Calculated properties

With PBEsol at r2SCAN's lattice, we obtain for Ga on Al's site next to N on O's site in theta-Al2O3 (C2/m) (charge -1, at a 4-fold site of O, Cs symmetry) a N-Ga bond distance at the defect site of 1.805 Å.